Calculated properties

r2SCAN+rVV10 run on film of Ni(001) on GeO2(101) (rutile type) finished: interlayer distance at the interface = 1.32 Å